Computed values

Calculations on CH<sub>3</sub>NC(CH<sub>3</sub>)(O)NCH<sub>3</sub>* dissociation into CH<sub>3</sub>NC(CH<sub>3</sub>)O* and CH<sub>3</sub>N* on Ni(111) with rev-vdW-DF2 yield a C-N bond length in the transition state (breaking bond) of 1.99 Å, an absolute value of the transition-state imaginary frequency, frozen slab of 414 cm^-1, a Bader charge on the adsorbate in the transition state (net) of -1.05 e and a zero-point vibrational energy correction to the forward reaction barrier of -0.06 eV.
With rev-vdW-DF2, we obtain for CH<sub>3</sub>NH<sub>2</sub>* dissociation into CH<sub>3</sub>* and NH<sub>2</sub>* on Ru(10-15) a C-N bond length in the transition state (breaking bond) of 1.98 Å, an absolute value of the transition-state imaginary frequency, frozen slab of 686 cm^-1, a Bader charge on the adsorbate in the transition state (net) of -0.09 e and a zero-point vibrational energy correction to the forward reaction barrier of -0.14 eV.
Calculations on scission of surface-bound CH<sub>3</sub>NH<sub>2</sub> into surface-bound CH<sub>3</sub> and NH<sub>2</sub> on the Al termination of θ-CuAl<sub>2</sub>(001) with rev-vdW-DF2 yield a C-N bond length in the transition state (breaking bond) of 2.21 Å, an absolute value of the transition-state imaginary frequency, frozen slab of 531 cm^-1, a Bader charge on the adsorbate in the transition state (net) of -0.62 e and a zero-point vibrational energy correction to the forward reaction barrier of -0.18 eV.
Calculations on the formation of NH* and C* from CNH* on the Mo/N-terminated (001) facet of β-phase Mo<sub>2</sub>N with rev-vdW-DF2 (remark: the saddle has no imaginary mode on a rigid slab) yield a C-N bond length in the transition state (breaking bond) of 2.33 Å, a Bader charge on the adsorbate in the transition state (net) of -1.91 e and a zero-point vibrational energy correction to the forward reaction barrier of -0.05 eV.
Calculations on CHNH* → CH* + NH* on Ni-terminated δ-Ni<sub>2</sub>Si(100) (lattice parameters b < a < c) with rev-vdW-DF2 yield a C-N bond length in the transition state (breaking bond) of 2.07 Å, an absolute value of the transition-state imaginary frequency, frozen slab of 356 cm^-1, a Bader charge on the adsorbate in the transition state (net) of -1.67 e and a zero-point vibrational energy correction to the forward reaction barrier of -0.12 eV.
With rev-vdW-DF2, we obtain for CH<sub>3</sub>NH(ads) → CH<sub>3</sub>(ads) + NH(ads) on ε-TaN(10-11) (N termination) a C-N bond length in the transition state (breaking bond) of 1.92 Å, an absolute value of the transition-state imaginary frequency, frozen slab of 667 cm^-1, a Bader charge on the adsorbate in the transition state (net) of -0.79 e and a zero-point vibrational energy correction to the forward reaction barrier of -0.13 eV.
With rev-vdW-DF2, we obtain for HCN(a) → CH(a) + N(a) on NiAl(110)-Al/Ni a C-N bond length in the transition state (breaking bond) of 1.97 Å, an absolute value of the transition-state imaginary frequency, frozen slab of 375 cm^-1, a Bader charge on the adsorbate in the transition state (net) of -2.39 e and a zero-point vibrational energy correction to the forward reaction barrier of -0.05 eV.
With rev-vdW-DF2, we obtain for HCN* decomposition to CH* + N* on the Si termination of C49-TiSi<sub>2</sub>(021) in the a < c < b cell setting a C-N bond length in the transition state (breaking bond) of 1.85 Å, an absolute value of the transition-state imaginary frequency, frozen slab of 526 cm^-1, a Bader charge on the adsorbate in the transition state (net) of -2.80 e and a zero-point vibrational energy correction to the forward reaction barrier of -0.06 eV.
Calculations on the elementary step CCN* + * → C2* + N* on CoSi<sub>2</sub>(111) with Si termination with rev-vdW-DF2 (remark: the surface itself rearranges) yield a C-N bond length in the transition state (breaking bond) of 1.99 Å, an absolute value of the transition-state imaginary frequency, frozen slab of 341 cm^-1, a Bader charge on the adsorbate in the transition state (net) of -3.53 e and a zero-point vibrational energy correction to the forward reaction barrier of -0.06 eV.
Calculations on the reaction CHNH2* → NH2* + CH* on Si-terminated hexagonal MoSi2(10-11) with rev-vdW-DF2 yield a C-N bond length in the transition state (breaking bond) of 2.16 Å, an absolute value of the transition-state imaginary frequency, frozen slab of 373 cm^-1, a Bader charge on the adsorbate in the transition state (net) of -1.42 e and a zero-point vibrational energy correction to the forward reaction barrier of -0.11 eV.
Calculations on CH<sub>3</sub>C(CH)N(a) → CH<sub>3</sub>CCH(a) + N(a) on CoSi(100)-Co/Si with rev-vdW-DF2 yield a C-N bond length in the transition state (breaking bond) of 2.17 Å, an absolute value of the transition-state imaginary frequency, frozen slab of 263 cm^-1, a Bader charge on the adsorbate in the transition state (net) of -2.33 e and a zero-point vibrational energy correction to the forward reaction barrier of -0.11 eV.
With rev-vdW-DF2, we obtain for CH<sub>2</sub>NH<sub>2</sub>* dissociation into CH<sub>2</sub>* and NH<sub>2</sub>* on Co(0001) a C-N bond length in the transition state (breaking bond) of 1.97 Å, an absolute value of the transition-state imaginary frequency, frozen slab of 476 cm^-1, a Bader charge on the adsorbate in the transition state (net) of -0.49 e and a zero-point vibrational energy correction to the forward reaction barrier of -0.11 eV.